Q: What does PBEsol + Boltzmann transport with a constant mean free path give for Li2AuIn (F-43m) (r2SCAN structure) (remark: the same calculation in r2SCAN missed its lab check)?
A: The low-field Hall coefficient R_0 at T = 295 K is 0.623 ×10⁻¹⁰ m³/C.

Q: What does PBEsol + Boltzmann transport with a constant mean free path give for AuLa2 (Pnma) (at the r2SCAN equilibrium geometry, lattice constants ordered b < a < c) (remark: the same calculation in r2SCAN missed its lab check; a component's sign depends on the scattering that is assumed; so anisotropic that a polycrystal's value can lie far from the mean)?
A: The low-field Hall coefficient R_0 for H ∥ a at T = 295 K is 1.01 ×10⁻¹⁰ m³/C, the low-field ordinary Hall constant at 295 K for a field applied along the b direction (positive if hole-like) is 5.51 ×10⁻¹⁰ m³/C, the ordinary Hall coefficient R_0 in the low-field limit (T = 295 K, H ∥ c, negative for electrons) is -0.270 ×10⁻¹⁰ m³/C and the directionally averaged low-field Hall coefficient R_0 at T = 295 K is 2.08 ×10⁻¹⁰ m³/C.

Task: estimate the LAK + Boltzmann transport with a constant relaxation time result for ZnBaGe (P6_3/mmc) (cell and coordinates from the r²SCAN meta-GGA) (remark: the same calculation in r2SCAN missed its lab check on Hall coefficients for a constant mean free path; the mean Hall coefficient's sign depends on the scattering that is assumed; so anisotropic that a polycrystal's value can lie far from the mean).
Answer: low-field Hall coefficient R_0 for H ∥ a at T = 295 K -6.66 ×10⁻¹⁰ m³/C, ordinary Hall coefficient R_0 in the low-field limit (T = 295 K, H ∥ c, negative for electrons) 96.7 ×10⁻¹⁰ m³/C and directionally averaged low-field Hall coefficient R_0 at T = 295 K 27.8 ×10⁻¹⁰ m³/C

Task: estimate the HSE06 + Boltzmann transport with a constant relaxation time result for NiTaB (Cmcm) (relaxed using the r2SCAN functional, c the shortest axis and b the longest) (remark: the same calculation in r2SCAN missed its lab check on Hall coefficients for a constant mean free path; a component's sign depends on the scattering that is assumed; so anisotropic that a polycrystal's value can lie far from the mean).
Answer: low-field Hall coefficient R_0 for H ∥ a at T = 295 K 3.42 ×10⁻¹⁰ m³/C, low-field ordinary Hall constant at 295 K for a field applied along the b direction (positive if hole-like) -0.974 ×10⁻¹⁰ m³/C, ordinary Hall coefficient R_0 in the low-field limit (T = 295 K, H ∥ c, negative for electrons) 4.34 ×10⁻¹⁰ m³/C and directionally averaged low-field Hall coefficient R_0 at T = 295 K 2.26 ×10⁻¹⁰ m³/C

Q: What does r2SCAN + Boltzmann transport with a constant mean free path give for ZnZr5Sb3 (P6_3/mcm) (cell and coordinates from the r²SCAN meta-GGA) (remark: this method missed its lab check; the bands' parts of the mean Hall coefficient nearly cancel, so unequal scattering could change even its sign)?
A: The low-field Hall coefficient R_0 for H ∥ a at T = 295 K is 7.16 ×10⁻¹⁰ m³/C, the ordinary Hall coefficient R_0 in the low-field limit (T = 295 K, H ∥ c, negative for electrons) is -21.8 ×10⁻¹⁰ m³/C and the directionally averaged low-field Hall coefficient R_0 at T = 295 K is -2.49 ×10⁻¹⁰ m³/C.

Task: estimate the LAK + Boltzmann transport with a constant relaxation time result for Ru3LuB2 (P6/mmm) (cell and coordinates from the r²SCAN meta-GGA) (remark: the same calculation in r2SCAN missed its lab check on Hall coefficients for a constant mean free path).
Answer: low-field Hall coefficient R_0 for H ∥ a at T = 295 K 1.85 ×10⁻¹⁰ m³/C, ordinary Hall coefficient R_0 in the low-field limit (T = 295 K, H ∥ c, negative for electrons) 2.96 ×10⁻¹⁰ m³/C and directionally averaged low-field Hall coefficient R_0 at T = 295 K 2.22 ×10⁻¹⁰ m³/C

Task: estimate the r2SCAN+SOC + Boltzmann transport with a constant relaxation time result for Mg2BaLi2Ge2 (R-3m) (cell and coordinates from the r²SCAN meta-GGA) (remark: the same calculation in r2SCAN missed its lab check on Hall coefficients for a constant mean free path; its Fermi surface is small, so slight doping could change this greatly).
Answer: low-field Hall coefficient R_0 for H ∥ a at T = 295 K -156 ×10⁻¹⁰ m³/C, ordinary Hall coefficient R_0 in the low-field limit (T = 295 K, H ∥ c, negative for electrons) 0.457 ×10⁻¹⁰ m³/C and directionally averaged low-field Hall coefficient R_0 at T = 295 K -104 ×10⁻¹⁰ m³/C

Task: estimate the PBEsol + Boltzmann transport with a constant relaxation time result for GaTi2N (P6_3/mmc) (cell and coordinates from the r²SCAN meta-GGA) (remark: the same calculation in r2SCAN missed its lab check on Hall coefficients for a constant mean free path).
Answer: low-field Hall coefficient R_0 for H ∥ a at T = 295 K -6.46 ×10⁻¹⁰ m³/C, ordinary Hall coefficient R_0 in the low-field limit (T = 295 K, H ∥ c, negative for electrons) -5.27 ×10⁻¹⁰ m³/C and directionally averaged low-field Hall coefficient R_0 at T = 295 K -6.06 ×10⁻¹⁰ m³/C

Q: What does r2SCAN+SOC + Boltzmann transport with a constant mean free path give for ZnZr2 (I4/mmm) (cell and coordinates from the r²SCAN meta-GGA) (remark: the same calculation in r2SCAN missed its lab check; the lattice has imaginary phonons at 295 K in one or more functionals)?
A: The low-field Hall coefficient R_0 for H ∥ a at T = 295 K is -1.76 ×10⁻¹⁰ m³/C, the ordinary Hall coefficient R_0 in the low-field limit (T = 295 K, H ∥ c, negative for electrons) is -1.25 ×10⁻¹⁰ m³/C and the directionally averaged low-field Hall coefficient R_0 at T = 295 K is -1.59 ×10⁻¹⁰ m³/C.

Task: estimate the HSE06 + Boltzmann transport with a constant mean free path result for L12 In3Y (cell and coordinates from the r²SCAN meta-GGA) (remark: the same calculation in r2SCAN missed its lab check).
Answer: low-field Hall coefficient R_0 at T = 295 K -0.967 ×10⁻¹⁰ m³/C

Task: estimate the LAK + Boltzmann transport with a constant relaxation time result for tetragonal Nb5Ge3 (cell and coordinates from the r²SCAN meta-GGA) (remark: the same calculation in r2SCAN missed its lab check on Hall coefficients for a constant mean free path).
Answer: low-field Hall coefficient R_0 for H ∥ a at T = 295 K -11.4 ×10⁻¹⁰ m³/C, ordinary Hall coefficient R_0 in the low-field limit (T = 295 K, H ∥ c, negative for electrons) -6.03 ×10⁻¹⁰ m³/C and directionally averaged low-field Hall coefficient R_0 at T = 295 K -9.60 ×10⁻¹⁰ m³/C

Task: estimate the LAK + Boltzmann transport with a constant mean free path result for LaAg2 (Imma) (r2SCAN structure, axes a < b < c) (remark: the same calculation in r2SCAN missed its lab check; a component's sign depends on the scattering that is assumed).
Answer: low-field Hall coefficient R_0 for H ∥ a at T = 295 K -3.26 ×10⁻¹⁰ m³/C, low-field ordinary Hall constant at 295 K for a field applied along the b direction (positive if hole-like) 1.25 ×10⁻¹⁰ m³/C, ordinary Hall coefficient R_0 in the low-field limit (T = 295 K, H ∥ c, negative for electrons) -0.135 ×10⁻¹⁰ m³/C and directionally averaged low-field Hall coefficient R_0 at T = 295 K -0.715 ×10⁻¹⁰ m³/C

Task: estimate the LAK + Boltzmann transport with a constant mean free path result for Heusler InCu2Lu (cell and coordinates from the r²SCAN meta-GGA) (remark: the same calculation in r2SCAN missed its lab check; the mean Hall coefficient's sign depends on the scattering that is assumed).
Answer: low-field Hall coefficient R_0 at T = 295 K 1.53 ×10⁻¹⁰ m³/C

Q: What does LAK + Boltzmann transport with a constant relaxation time give for TaOsTe4 (Pmn21) (r2SCAN structure, axes a < b < c) (remark: the same calculation in r2SCAN missed its lab check on Hall coefficients for a constant mean free path; without dispersion, so weakly bound layers or chains may lie too far apart; so anisotropic that a polycrystal's value can lie far from the mean)?
A: The low-field Hall coefficient R_0 for H ∥ a at T = 295 K is 30.8 ×10⁻¹⁰ m³/C, the low-field ordinary Hall constant at 295 K for a field applied along the b direction (positive if hole-like) is 14.7 ×10⁻¹⁰ m³/C, the ordinary Hall coefficient R_0 in the low-field limit (T = 295 K, H ∥ c, negative for electrons) is 11.3 ×10⁻¹⁰ m³/C and the directionally averaged low-field Hall coefficient R_0 at T = 295 K is 18.9 ×10⁻¹⁰ m³/C.

Q: What does HSE06 + Boltzmann transport with a constant mean free path give for tetragonal Nb4N3 (cell and coordinates from the r²SCAN meta-GGA) (remark: the same calculation in r2SCAN missed its lab check; a component's sign depends on the scattering that is assumed)?
A: The low-field Hall coefficient R_0 for H ∥ a at T = 295 K is 0.359 ×10⁻¹⁰ m³/C, the ordinary Hall coefficient R_0 in the low-field limit (T = 295 K, H ∥ c, negative for electrons) is -0.234 ×10⁻¹⁰ m³/C and the directionally averaged low-field Hall coefficient R_0 at T = 295 K is 0.162 ×10⁻¹⁰ m³/C.

Q: What does LAK + Boltzmann transport with a constant mean free path give for Pt2CaGe2 (P4/nmm) (cell and coordinates from the r²SCAN meta-GGA) (remark: the same calculation in r2SCAN missed its lab check; the mean Hall coefficient's sign depends on the scattering that is assumed; so anisotropic that a polycrystal's value can lie far from the mean)?
A: The low-field Hall coefficient R_0 for H ∥ a at T = 295 K is 0.801 ×10⁻¹⁰ m³/C, the ordinary Hall coefficient R_0 in the low-field limit (T = 295 K, H ∥ c, negative for electrons) is 0.426 ×10⁻¹⁰ m³/C and the directionally averaged low-field Hall coefficient R_0 at T = 295 K is 0.676 ×10⁻¹⁰ m³/C.

Task: estimate the LAK + Boltzmann transport with a constant mean free path result for AlB2-type TaB2 (P6/mmm) (r2SCAN structure) (remark: the same calculation in r2SCAN missed its lab check).
Answer: low-field Hall coefficient R_0 for H ∥ a at T = 295 K -1.20 ×10⁻¹⁰ m³/C, ordinary Hall coefficient R_0 in the low-field limit (T = 295 K, H ∥ c, negative for electrons) -0.944 ×10⁻¹⁰ m³/C and directionally averaged low-field Hall coefficient R_0 at T = 295 K -1.12 ×10⁻¹⁰ m³/C

Q: What does HSE06 + Boltzmann transport with a constant mean free path give for ZrCu (P21/m) (r2SCAN structure, axes a < b < c) (remark: the same calculation in r2SCAN missed its lab check; the lattice has imaginary phonons at 295 K in one or more functionals; the mean Hall coefficient's sign depends on the scattering that is assumed)?
A: The directionally averaged low-field Hall coefficient R_0 at T = 295 K is 0.652 ×10⁻¹⁰ m³/C.

Q: What does LAK + Boltzmann transport with a constant mean free path give for PdBaSi3 (I4mm) (cell and coordinates from the r²SCAN meta-GGA) (remark: the same calculation in r2SCAN missed its lab check)?
A: The low-field Hall coefficient R_0 for H ∥ a at T = 295 K is 0.023 ×10⁻¹⁰ m³/C, the ordinary Hall coefficient R_0 in the low-field limit (T = 295 K, H ∥ c, negative for electrons) is 0.250 ×10⁻¹⁰ m³/C and the directionally averaged low-field Hall coefficient R_0 at T = 295 K is 0.099 ×10⁻¹⁰ m³/C.

Task: estimate the HSE06 + Boltzmann transport with a constant mean free path result for Al2Zn2La (I4/mmm) (cell and coordinates from the r²SCAN meta-GGA) (remark: the same calculation in r2SCAN missed its lab check; a component's sign depends on the scattering that is assumed).
Answer: low-field Hall coefficient R_0 for H ∥ a at T = 295 K 8.05 ×10⁻¹⁰ m³/C, ordinary Hall coefficient R_0 in the low-field limit (T = 295 K, H ∥ c, negative for electrons) 2.18 ×10⁻¹⁰ m³/C and directionally averaged low-field Hall coefficient R_0 at T = 295 K 6.09 ×10⁻¹⁰ m³/C

Q: What does r2SCAN + Boltzmann transport with a constant mean free path give for BaNi12B6 (R-3m) (r2SCAN structure) (remark: this method missed its lab check; a component's sign depends on the scattering that is assumed; the bands' parts of the mean Hall coefficient nearly cancel, so unequal scattering could change even its sign)?
A: The low-field Hall coefficient R_0 for H ∥ a at T = 295 K is -1.68 ×10⁻¹⁰ m³/C, the ordinary Hall coefficient R_0 in the low-field limit (T = 295 K, H ∥ c, negative for electrons) is 0.508 ×10⁻¹⁰ m³/C and the directionally averaged low-field Hall coefficient R_0 at T = 295 K is -0.950 ×10⁻¹⁰ m³/C.

Q: What does LAK + Boltzmann transport with a constant mean free path give for Pd2Zr (I4/mmm) (cell and coordinates from the r²SCAN meta-GGA) (remark: the same calculation in r2SCAN missed its lab check; the lattice has imaginary phonons at 295 K in one or more functionals; the mean Hall coefficient's sign depends on the scattering that is assumed; so anisotropic that a polycrystal's value can lie far from the mean)?
A: The low-field Hall coefficient R_0 for H ∥ a at T = 295 K is -1.96 ×10⁻¹⁰ m³/C, the ordinary Hall coefficient R_0 in the low-field limit (T = 295 K, H ∥ c, negative for electrons) is 3.19 ×10⁻¹⁰ m³/C and the directionally averaged low-field Hall coefficient R_0 at T = 295 K is -0.242 ×10⁻¹⁰ m³/C.

Q: What does r2SCAN + Boltzmann transport with a constant mean free path give for β-tungsten diphosphide (structure optimized with r2SCAN, axes chosen so that b > c > a) (remark: this method missed its lab check; a component's sign depends on the scattering that is assumed; so anisotropic that a polycrystal's value can lie far from the mean)?
A: The low-field Hall coefficient R_0 for H ∥ a at T = 295 K is -6.11 ×10⁻¹⁰ m³/C, the low-field ordinary Hall constant at 295 K for a field applied along the b direction (positive if hole-like) is 4.32 ×10⁻¹⁰ m³/C, the ordinary Hall coefficient R_0 in the low-field limit (T = 295 K, H ∥ c, negative for electrons) is -18.4 ×10⁻¹⁰ m³/C and the directionally averaged low-field Hall coefficient R_0 at T = 295 K is -6.73 ×10⁻¹⁰ m³/C.

Task: estimate the HSE06 + Boltzmann transport with a constant mean free path result for CaAg (Cmcm) (r2SCAN structure, axes a < c < b) (remark: the same calculation in r2SCAN missed its lab check; a component's sign depends on the scattering that is assumed).
Answer: low-field Hall coefficient R_0 for H ∥ a at T = 295 K 1.04 ×10⁻¹⁰ m³/C, low-field ordinary Hall constant at 295 K for a field applied along the b direction (positive if hole-like) -1.46 ×10⁻¹⁰ m³/C, ordinary Hall coefficient R_0 in the low-field limit (T = 295 K, H ∥ c, negative for electrons) -1.93 ×10⁻¹⁰ m³/C and directionally averaged low-field Hall coefficient R_0 at T = 295 K -0.785 ×10⁻¹⁰ m³/C

Q: What does RPBE + Boltzmann transport with electron-phonon scattering give for CsCl-type CuPd (remark: the same calculation in r2SCAN missed its lab check on Hall coefficients for a constant mean free path; the functionals disagree on the Hall coefficient's sign)?
A: The low-field Hall coefficient R_0 at T = 295 K is -0.472 ×10⁻¹⁰ m³/C and the 295 K carrier Hall mobility (phonon scattering only) is 11 cm²/Vs.

Task: estimate the HSE06 + Boltzmann transport with a constant relaxation time result for In3Pd5 (Pbam) (relaxed using the r2SCAN functional, c the shortest axis and b the longest) (remark: the same calculation in r2SCAN missed its lab check on Hall coefficients for a constant mean free path; the mean Hall coefficient's sign depends on the scattering that is assumed).
Answer: low-field Hall coefficient R_0 for H ∥ a at T = 295 K 0.316 ×10⁻¹⁰ m³/C, low-field ordinary Hall constant at 295 K for a field applied along the b direction (positive if hole-like) -0.681 ×10⁻¹⁰ m³/C, ordinary Hall coefficient R_0 in the low-field limit (T = 295 K, H ∥ c, negative for electrons) 0.673 ×10⁻¹⁰ m³/C and directionally averaged low-field Hall coefficient R_0 at T = 295 K 0.103 ×10⁻¹⁰ m³/C

Task: estimate the r2SCAN+SOC + Boltzmann transport with a constant mean free path result for PtBaSi3 (I4mm) (cell and coordinates from the r²SCAN meta-GGA) (remark: the same calculation in r2SCAN missed its lab check).
Answer: low-field Hall coefficient R_0 for H ∥ a at T = 295 K 0.746 ×10⁻¹⁰ m³/C, ordinary Hall coefficient R_0 in the low-field limit (T = 295 K, H ∥ c, negative for electrons) 3.45 ×10⁻¹⁰ m³/C and directionally averaged low-field Hall coefficient R_0 at T = 295 K 1.65 ×10⁻¹⁰ m³/C

Q: What does LAK + Boltzmann transport with a constant mean free path give for Pt4Na3Ge4 (I-43m) (cell and coordinates from the r²SCAN meta-GGA) (remark: the same calculation in r2SCAN missed its lab check)?
A: The low-field Hall coefficient R_0 at T = 295 K is 2.33 ×10⁻¹⁰ m³/C.

Task: estimate the RPBE + Boltzmann transport with electron-phonon scattering result for rhodium monotelluride (RhTe) (P6_3/mmc) (remark: the same calculation in r2SCAN missed its lab check on Hall coefficients for a constant mean free path).
Answer: low-field Hall coefficient R_0 for H ∥ a at T = 295 K 0.403 ×10⁻¹⁰ m³/C, ordinary Hall coefficient R_0 in the low-field limit (T = 295 K, H ∥ c, negative for electrons) -0.953 ×10⁻¹⁰ m³/C and directionally averaged low-field Hall coefficient R_0 at T = 295 K -0.049 ×10⁻¹⁰ m³/C

Q: What does r2SCAN + Boltzmann transport with a constant mean free path give for tetragonal trinickel phosphide (cell and coordinates from the r²SCAN meta-GGA) (remark: this method missed its lab check; the bands' parts of the mean Hall coefficient nearly cancel, so unequal scattering could change even its sign; so anisotropic that a polycrystal's value can lie far from the mean)?
A: The low-field Hall coefficient R_0 for H ∥ a at T = 295 K is -0.817 ×10⁻¹⁰ m³/C, the ordinary Hall coefficient R_0 in the low-field limit (T = 295 K, H ∥ c, negative for electrons) is 5.36 ×10⁻¹⁰ m³/C and the directionally averaged low-field Hall coefficient R_0 at T = 295 K is 1.24 ×10⁻¹⁰ m³/C.

Q: What does r2SCAN+SOC + Boltzmann transport with a constant mean free path give for Mo2As3 (C2/m) (r2SCAN structure, axes b < c < a) (remark: the same calculation in r2SCAN missed its lab check; a component's sign depends on the scattering that is assumed; so anisotropic that a polycrystal's value can lie far from the mean)?
A: The directionally averaged low-field Hall coefficient R_0 at T = 295 K is 4.41 ×10⁻¹⁰ m³/C.

Task: estimate the PBEsol + Boltzmann transport with a constant relaxation time result for Li2CuAs (P63/mmc) (r2SCAN structure) (remark: the same calculation in r2SCAN missed its lab check on Hall coefficients for a constant mean free path; so anisotropic that a polycrystal's value can lie far from the mean).
Answer: low-field Hall coefficient R_0 for H ∥ a at T = 295 K -30.3 ×10⁻¹⁰ m³/C, ordinary Hall coefficient R_0 in the low-field limit (T = 295 K, H ∥ c, negative for electrons) 23.9 ×10⁻¹⁰ m³/C and directionally averaged low-field Hall coefficient R_0 at T = 295 K -12.3 ×10⁻¹⁰ m³/C